With GGA-PBEsol, we obtain for SrMg3SnN4 [Cm] a Debye temperature from elastic wave velocities of 454.8 K.